Simulation summary

Task: estimate the PBEsol+DMFT result for NbMo3 (Immm).
Answer: maximum dynamically screened moment of a d shell in the paramagnetic state 0.082 Bohr magnetons, maximum instantaneous local moment of a d shell 1.761 Bohr magnetons and effective mass enhancement 1.095

Q: What does PBEsol+DMFT give for TiSi (P4/mmm) (on the lattice of TiAl)?
A: The maximum dynamically screened moment of a d shell in the paramagnetic state is 0.137 Bohr magnetons, the maximum instantaneous local moment of a d shell is 1.617 Bohr magnetons and the effective mass enhancement is 1.171.

Q: What does PBEsol+DMFT give for Ba2YFe3O8 (P4/mmm) (biaxial ε_∥ = -1.5%, (100) plane)?
A: The maximum dynamically screened moment of a d shell in the paramagnetic state is 4.648 Bohr magnetons and the maximum instantaneous local moment of a d shell is 4.680 Bohr magnetons.

Task: estimate the PBEsol+DMFT result for Co3Ni (I4/mmm).
Answer: maximum dynamically screened moment of a d shell in the paramagnetic state 0.946 Bohr magnetons, maximum instantaneous local moment of a d shell 1.661 Bohr magnetons and effective mass enhancement 2.549

Q: What does PBEsol+DMFT give for La2Fe4RhB4 (Fmmm)?
A: The maximum dynamically screened moment of a d shell in the paramagnetic state is 1.009 Bohr magnetons, the maximum instantaneous local moment of a d shell is 1.924 Bohr magnetons and the effective mass enhancement is 2.090.

Task: estimate the PBEsol+DMFT result for MnPd3Cu4 (Immm).
Answer: maximum dynamically screened moment of a d shell in the paramagnetic state 4.007 Bohr magnetons and maximum instantaneous local moment of a d shell 4.088 Bohr magnetons

Task: estimate the PBEsol+DMFT result for Mn3CoNi4 (P4/mmm) (biaxial ε_∥ = +3%, (001) plane).
Answer: maximum dynamically screened moment of a d shell in the paramagnetic state 2.912 Bohr magnetons and maximum instantaneous local moment of a d shell 3.239 Bohr magnetons

Task: estimate the PBEsol+DMFT result for ZrCo5NiGe6 (Cmm2) (biaxial ε_∥ = -2%, (010) plane).
Answer: maximum dynamically screened moment of a d shell in the paramagnetic state 0.209 Bohr magnetons, maximum instantaneous local moment of a d shell 1.402 Bohr magnetons and effective mass enhancement 1.338

Q: What does PBEsol+DMFT give for Ti7Fe4Co2 (C2/m)?
A: The maximum dynamically screened moment of a d shell in the paramagnetic state is 0.465 Bohr magnetons, the maximum instantaneous local moment of a d shell is 1.827 Bohr magnetons and the effective mass enhancement is 1.415.

Task: estimate the PBEsol+DMFT result for Mo2IrGe2 (P4/mbm).
Answer: maximum dynamically screened moment of a d shell in the paramagnetic state 0.270 Bohr magnetons, maximum instantaneous local moment of a d shell 1.810 Bohr magnetons and effective mass enhancement 1.205

Q: What does PBEsol+DMFT give for Y2MnPt3Si4 (P-4m2)?
A: The maximum dynamically screened moment of a d shell in the paramagnetic state is 1.233 Bohr magnetons, the maximum instantaneous local moment of a d shell is 2.269 Bohr magnetons and the effective mass enhancement is 1.671.

Q: What does PBEsol+DMFT give for NiAl (P2_13)?
A: The maximum dynamically screened moment of a d shell in the paramagnetic state is 0.035 Bohr magnetons, the maximum instantaneous local moment of a d shell is 0.949 Bohr magnetons and the effective mass enhancement is 1.156.

Q: What does PBEsol+DMFT give for Ni3Ga2Se2 (R-3m)?
A: The maximum dynamically screened moment of a d shell in the paramagnetic state is 0.082 Bohr magnetons, the maximum instantaneous local moment of a d shell is 1.000 Bohr magnetons and the effective mass enhancement is 1.301.

Task: estimate the PBEsol+DMFT result for LaNiAl (C2/m).
Answer: maximum dynamically screened moment of a d shell in the paramagnetic state 0.029 Bohr magnetons, maximum instantaneous local moment of a d shell 0.990 Bohr magnetons and effective mass enhancement 1.092

Task: estimate the PBEsol+DMFT result for MnCo4Fe4 (I4/mmm).
Answer: maximum dynamically screened moment of a d shell in the paramagnetic state 0.768 Bohr magnetons, maximum instantaneous local moment of a d shell 2.195 Bohr magnetons and effective mass enhancement 1.906

Task: estimate the PBEsol+DMFT result for Mn5Sn2Si (Cmmm).
Answer: maximum dynamically screened moment of a d shell in the paramagnetic state 2.588 Bohr magnetons and maximum instantaneous local moment of a d shell 2.956 Bohr magnetons